[PET-OMat-S (machine-learned potential)] PdPtMg4Ge2 (P-6m2): compression modulus = 82 GPa
[DFT-PBEsol] W2ZrC2 (Immm): compression modulus = 220 GPa
[DFT (LDA)] BeNa2GeSb2 (P3m1): compression modulus = 36 GPa
[DFT-r2SCAN] Hf4MgN5 (Immm): compression modulus = 255 GPa
[PET-OMat-S (machine-learned potential)] AlNi2Sc3 (P4/mmm): compression modulus = 93 GPa
[EAM (force field)] Ni4CoFe3 (P4/mmm): compression modulus = 149 GPa
[DFT-HSE06] NiLaO6Br (P312) (remark: not the ground state): compression modulus = 141 GPa
[PET-MAD-S 1.6+D3(BJ) (machine-learned potential)] NaRbFrSb (P-3m1): compression modulus = 14 GPa
[DFT-r2SCAN] Al4GaMn5 (P4/mmm) (remark: doubtful: the cell is unstable against strain in DFT): compression modulus = 105 GPa